Formula; Space group; Functional; Result
monoclinic MoGd2O6; -; r2SCAN shifted to the HSE06 gap; "long-wavelength limit of the optical refractive index n∞ 2.16; ε_inf 4.66; refractive index at 589 nm 2.22; long-wavelength Δn 0.093; optical birefringence at 589 nm 0.106; Abbe value 25"
silver potassium nitrate; #15; r2SCAN shifted to the HSE06 gap; "long-wavelength limit of the optical refractive index n∞ 1.66; ε_inf 2.75; refractive index at 589 nm 1.69; long-wavelength Δn 0.313; optical birefringence at 589 nm 0.341; Abbe value 27"
NbCs5S4Br2; #38; r2SCAN+rVV10 shifted to the HSE06 gap; "long-wavelength limit of the optical refractive index n∞ 1.85; ε_inf 3.43; refractive index at 589 nm 1.93; long-wavelength Δn 0.021; optical birefringence at 589 nm 0.023; Abbe value 14"
C6H10N2S2; #15; r2SCAN+rVV10 shifted to the HSE06 gap; "long-wavelength limit of the optical refractive index n∞ 1.88; ε_inf 3.54; refractive index at 589 nm 1.97; long-wavelength Δn 0.394; optical birefringence at 589 nm 0.510; Abbe value 9.7"
Pd3CeRb2F12; #166; r2SCAN shifted to the HSE06 gap; "long-wavelength limit of the optical refractive index n∞ 1.67; ε_inf 2.79; refractive index at 589 nm 1.72; long-wavelength Δn 0.183; optical birefringence at 589 nm 0.229; Abbe value 15"
HgNa2RbF8; #2; r2SCAN shifted to the HSE06 gap; "long-wavelength limit of the optical refractive index n∞ 1.67; ε_inf 2.78; refractive index at 589 nm 1.78; long-wavelength Δn 0.157; optical birefringence at 589 nm 0.224; photon energy hν at the 1 per micron onset of direct absorption 2.69 eV"
C18H22N2O10; P-1; r2SCAN+rVV10 shifted to the HSE06 gap; "long-wavelength limit of the optical refractive index n∞ 1.78; ε_inf 3.16; refractive index at 589 nm 1.84; long-wavelength Δn 0.487; optical birefringence at 589 nm 0.566; Abbe value 15"
YPmK2O4; #10; r2SCAN shifted to the HSE06 gap; "long-wavelength limit of the optical refractive index n∞ 1.81; ε_inf 3.29; refractive index at 589 nm 1.84; long-wavelength Δn 0.080; optical birefringence at 589 nm 0.086; Abbe value 40"
NbAm3O6; #14; r2SCAN shifted to the HSE06 gap; "long-wavelength limit of the optical refractive index n∞ 3.26; ε_inf 10.6; refractive index at 589 nm 3.04; long-wavelength Δn 0.769; optical birefringence at 589 nm 0.615; photon energy hν at the 1 per micron onset of direct absorption 1.06 eV"
C12H19N3O5; #5; r2SCAN+rVV10 shifted to the HSE06 gap; "long-wavelength limit of the optical refractive index n∞ 1.65; ε_inf 2.72; refractive index at 589 nm 1.67; long-wavelength Δn 0.223; optical birefringence at 589 nm 0.255; Abbe value 34"
SnHgCl4; #15; r2SCAN+rVV10 shifted to the HSE06 gap; "long-wavelength limit of the optical refractive index n∞ 2.03; ε_inf 4.14; refractive index at 589 nm 2.11; long-wavelength Δn 0.223; optical birefringence at 589 nm 0.260; Abbe value 17"
Rb2NaCoH6; Fm-3m; r2SCAN shifted to the HSE06 gap; "long-wavelength limit of the optical refractive index n∞ 1.74; ε_inf 3.04; refractive index at 589 nm 1.78; Abbe value 31; photon energy hν at the 1 per micron onset of direct absorption 5.41 eV; computed E_onset − Eg 1.56 eV"